- NiSn (No. 194), (11-20) face, 13.7 Å thick film: r²SCAN surface energy σ 1.4 J m-2
- ScIrCoSn (No. 216), (1 1 0) face, 4.4 Å thick film: r2SCAN+rVV10 (remark: doubtful: it includes the strain energy of another functional's geometry) surface energy σ 1.8 J m-2
- CsAuF6 (cesium hexafluoroaurate) (No. 166), (11-20) face, 12.1 Å thick film: r²SCAN surface energy σ 0.1 J m-2
- PbTe2 (No. 140), (1 0 0) face, 3.4 Å thick film: HSE06 (remark: doubtful: it includes the strain energy of another functional's geometry) surface energy σ 0.4 J m-2